Simulation summary

According to PET-OMAD-S (machine-learned potential), ZnCd2SeTe2 (Imm2, #44) has a shear modulus (VRH average) of 16.85 GPa, an E_Hill of 45.06 GPa, an isotropic Poisson ratio (VRH) of 0.337, a polycrystalline longitudinal sound velocity of 3.450 km s⁻¹, a shear sound speed (polycrystalline) of 1.710 km s⁻¹ and a Debye temperature ΘD from the average sound velocity of 183.9 K. At the GGA-PBEsol level, CdHgZnSe3 (Cm) shows a shear modulus (VRH average) of 18.31 GPa, an E_Hill of 49.49 GPa, an isotropic Poisson ratio (VRH) of 0.351, a polycrystalline longitudinal sound velocity of 3.509 km s⁻¹, a shear sound speed (polycrystalline) of 1.680 km s⁻¹ and a Debye temperature ΘD from the average sound velocity of 189.3 K. At the PET-OMat-S (machine-learned potential) level, Ag5Ni2 (C2/m, #12) shows a shear modulus (VRH average) of 27.65 GPa, an E_Hill of 76.38 GPa, an isotropic Poisson ratio (VRH) of 0.381, a polycrystalline longitudinal sound velocity of 3.809 km s⁻¹, a shear sound speed (polycrystalline) of 1.669 km s⁻¹ and a Debye temperature ΘD from the average sound velocity of 224.1 K. According to SevenNet-l3i5+D3(BJ) (machine-learned potential), SrSiSO6 (P312, #149) has a shear modulus (VRH average) of 70.97 GPa, an E_Hill of 181.4 GPa, an elastic constant C11 of 309.0 GPa, an elastic constant C12 of 108.0 GPa, an elastic constant C13 of 55.37 GPa and an elastic constant C33 of 207.2 GPa. At the MACE-MPA-0 (machine-learned potential) level, FeGa2Zr6N3 (C2/m, #12) shows a shear modulus (VRH average) of 52.47 GPa, an E_Hill of 135.0 GPa, an isotropic Poisson ratio (VRH) of 0.286, a polycrystalline longitudinal sound velocity of 5.061 km s⁻¹, a shear sound speed (polycrystalline) of 2.770 km s⁻¹ and a Debye temperature ΘD from the average sound velocity of 365.8 K. According to PET-MAD-S 1.6 (machine-learned potential), Mg4S2SeTe (R3m, #160) has a shear modulus (VRH average) of 18.93 GPa, an E_Hill of 50.21 GPa, an elastic constant C11 of 78.42 GPa, an elastic constant C12 of 34.92 GPa, an elastic constant C13 of 30.04 GPa and an elastic constant C33 of 86.50 GPa. At the GGA-PBEsol level, CsCO3 (R-3c, #167) shows a shear modulus (VRH average) of 3.48 GPa, an E_Hill of 9.58 GPa, an elastic constant C11 of 21.49 GPa, an elastic constant C12 of 10.23 GPa, an elastic constant C13 of 10.95 GPa and an elastic constant C33 of 12.84 GPa. According to PET-MAD-S 1.6 (machine-learned potential), YCdRbCl6 (P312, #149) has a shear modulus (VRH average) of 6.17 GPa, an E_Hill of 16.25 GPa, an elastic constant C11 of 30.62 GPa, an elastic constant C12 of 15.62 GPa, an elastic constant C13 of 10.73 GPa and an elastic constant C33 of 13.31 GPa. At the PET-OMat-S (machine-learned potential) level, WTiC2 (P31m) shows a shear modulus (VRH average) of 102.9 GPa, an E_Hill of 269.5 GPa, an elastic constant C11 of 337.2 GPa, an elastic constant C12 of 199.3 GPa, an elastic constant C13 of 129.1 GPa and an elastic constant C33 of 549.5 GPa. According to Stillinger-Weber (force field), ZnCd3Te4 (Pm, #6) has a shear modulus (VRH average) of 20.34 GPa, an E_Hill of 53.07 GPa, an isotropic Poisson ratio (VRH) of 0.305, a polycrystalline longitudinal sound velocity of 3.524 km s⁻¹, a shear sound speed (polycrystalline) of 1.867 km s⁻¹ and a Debye temperature ΘD from the average sound velocity of 194.7 K. At the SevenNet-l3i5 (machine-learned potential) level, Al3Ni2Sr (P6/mmm, #191) shows a shear modulus (VRH average) of 33.54 GPa, an E_Hill of 88.76 GPa, an elastic constant C11 of 113.3 GPa, an elastic constant C12 of 51.92 GPa, an elastic constant C13 of 78.31 GPa and an elastic constant C33 of 123.2 GPa. At the PET-OMat-S (machine-learned potential) level, Hg6S2Se3Te (P3m1, #156) shows a shear modulus (VRH average) of 14.25 GPa, an E_Hill of 38.29 GPa, an elastic constant C11 of 59.78 GPa, an elastic constant C12 of 32.75 GPa, an elastic constant C13 of 27.58 GPa and an elastic constant C33 of 71.75 GPa.